Computed values

1. cubic BAs (F-43m), vacancy of B, net spin 1 μB at charge -2 and 0 μB at charge -3: HSE06 + one-dimensional multiphonon theory (remark: the carrier changes its orbital on the way; such values missed their lab check badly, and real capture can be far faster) electron trapping cross-section at 300 K, direct multiphonon mechanism, trap charge -2 before capture 9e-20 cm², electron trapping cross-section at 150 K, direct multiphonon mechanism, trap charge -2 before capture 4.2e-21 cm², electron trapping cross-section at 450 K, direct multiphonon mechanism, trap charge -2 before capture 3.6e-19 cm², electron trapping coefficient at 300 K via direct multiphonon emission, trap charge state -2 prior to capture 1.8e-12 cm³/s, E_a of the electron capture cross section around 300 K, defect initially in charge state -2 0.10 eV
2. O vacancy in amorphous Ga–Zn–O with a cation ratio Ga:Zn of 1:5, mean over sites: HSE06 hybrid DFT (remark: a learned potential made the glass; not checked against measurements) lowest vacancy hopping barrier for a single hop in the +2 charge state 0.78 eV
3. gas-phase dissociative ionization e⁻ + ZrPhCl3 → ZrPhCl2⁺ (rearranged) + Cl + 2 e⁻: r²SCAN-D4//ωB97X-D3(BJ) (remark: not checked against measurements) thermochemical threshold E_th(0 K) 11.73 eV
4. gas-phase formation of SiCl₃NHC(CH₃)₃ and H₂ from SiHCl₃ and (CH₃)₃CNH₂ by protonolysis: PBE0-D3(BJ)//ωB97X-D3(BJ) ΔH_rxn at 298 K -63.8 kJ/mol